{"compound": "TiNiPt2AlGa", "space_group": "Pmm2", "system": "Pmm2 order with 100% unlike pairs", "method": "DFT-r2SCAN", "heat of formation [eV per atom]": -0.7}
{"compound": "orthorhombic Rh₂GaAs (rhodium gallium arsenide)", "space_group": "Pmc2₁", "method": "r2SCAN+SOC", "remark": "doubtful: it includes the strain energy of another functional's geometry", "heat of formation [eV per atom]": -0.6}
{"compound": "hexagonal intermetallic CoNiAg₂", "space_group": "P6̄m2", "method": "DFT-PBEsol", "heat of formation [eV per atom]": 0.4}
{"compound": "orthorhombic intermetallic MnOs₆Ga₆", "space_group": "Immm", "method": "DFT-r2SCAN", "heat of formation [eV per atom]": 0.2}
{"compound": "hexagonal ReTe₂ (rhenium ditelluride)", "space_group": "P6̄m2", "method": "DFT-r2SCAN", "remark": "doubtful: it includes the strain energy of another functional's geometry", "heat of formation [eV per atom]": 0.1}
{"compound": "rhombohedral MgHg₂ZnSe₄ (magnesium mercury zinc selenide)", "space_group": "R3m", "method": "WC", "heat of formation [eV per atom]": -0.6}
{"compound": "cubic cesium lead tribromide", "method": "PBEsol+D3(BJ)", "remark": "doubtful: it includes the strain energy of another functional's geometry", "heat of formation [eV per atom]": -1.5}
{"compound": "trigonal TiMo₃S₂Te₆", "space_group": "P3m1", "method": "rev-vdW-DF2", "heat of formation [eV per atom]": -0.4}
{"compound": "rhombohedral Rh₄Ga₃Ge (rhodium gallium germanide)", "space_group": "R3", "method": "MACE-MPA-0 (machine-learned potential)", "heat of formation [eV per atom]": -0.6}
{"compound": "orthorhombic Lu₄CS₃", "space_group": "Cmmm", "method": "DFT-PBEsol", "heat of formation [eV per atom]": -1.7}
{"compound": "rhombohedral LaAlB₂O₆", "space_group": "R3̄", "method": "MACE-MPA-0 (machine-learned potential)", "heat of formation [eV per atom]": -3.1}
{"compound": "SnPtS4", "space_group": "P2/c", "method": "DFT-r2SCAN", "heat of formation [eV per atom]": -0.5}